{"compound": "reaction Si(CH3)(OC(CF3)(CHC(CF3)(O)))* → hfac* + SiCH3* on Cu(111)", "system": "hfac: hexafluoroacetylacetonate", "method": "r2SCAN+rVV10//rev-vdW-DF2", "remark": "the same calculation in rev-vdW-DF2 missed its lab check", "activation barrier from the adsorbed reactant [eV]": 0.80}
{"compound": "surface reaction CH₂C(CH₂)CO_ads → CH₂CCH₂_ads + CO_ads over Ru(10-11)", "method": "r2SCAN+rVV10//rev-vdW-DF2", "remark": "the same calculation in rev-vdW-DF2 missed its lab check", "activation barrier from the adsorbed reactant [eV]": 0.60}
{"compound": "reaction Al(acac)(CH3)* → Al(CH3)* + acac* on Mo(321)", "system": "acac: acetylacetonate", "method": "r2SCAN+rVV10//rev-vdW-DF2", "remark": "the same calculation in rev-vdW-DF2 missed its lab check", "activation barrier from the adsorbed reactant [eV]": 1.18}
{"compound": "H₂O(ads) → OH(ads) + H(ads) on the Ir(111) surface", "method": "r2SCAN+rVV10//rev-vdW-DF2", "remark": "the same calculation in rev-vdW-DF2 missed its lab check", "activation barrier from the adsorbed reactant [eV]": 0.86, "energy of the transition state relative to the gas-phase reactant [eV]": 0.16}
{"compound": "the reaction Rh(CH2CHCHCH2)* → Rh* + CH2CHCHCH2* on Rh(211)", "method": "RPBE//rev-vdW-DF2", "remark": "the saddle is mainly another motion than the bond's breaking", "activation barrier from the adsorbed reactant [eV]": 0.41}
{"compound": "the reaction Ti(CH3)(Cp)* → Ti(Cp)* + CH3* on Si-terminated C54-TiSi2(111)", "method": "RPBE//rev-vdW-DF2", "activation barrier from the adsorbed reactant [eV]": 0.12}
{"compound": "CO₂(ads) → CO(ads) + O(ads) on tetragonal MoSi₂(110) (Mo/Si termination)", "method": "rev-vdW-DF2", "remark": "this method missed its lab check", "activation barrier from the adsorbed reactant [eV]": 0.28, "energy of the transition state relative to the gas-phase reactant [eV]": -0.67}
{"compound": "the reaction CH2CC* → CHCC* + H* on Al/Co-terminated CoAl(110)", "method": "rev-vdW-DF2", "remark": "this method missed its lab check", "activation barrier from the adsorbed reactant [eV]": 0.83}
{"compound": "dissociation of adsorbed TaH₃ into TaH₂* and H* on Si-terminated TaSi₂(10-12)", "method": "RPBE//rev-vdW-DF2", "remark": "the surface itself rearranges", "activation barrier from the adsorbed reactant [eV]": 0.15}
{"compound": "the reaction Mo((CH3)3CN)* → Mo(CH3C(CH2)(CH3)N)* + H* on Si-terminated Mo5Si3(110)", "method": "rev-vdW-DF2", "remark": "this method missed its lab check", "activation barrier from the adsorbed reactant [eV]": 2.04}
{"compound": "SiCl(CH₃)₂(ads) → Si(CH₃)₂(ads) + Cl(ads) on the Ni(111) surface", "method": "r2SCAN+rVV10//rev-vdW-DF2", "remark": "the same calculation in rev-vdW-DF2 missed its lab check", "activation barrier from the adsorbed reactant [eV]": 0.01}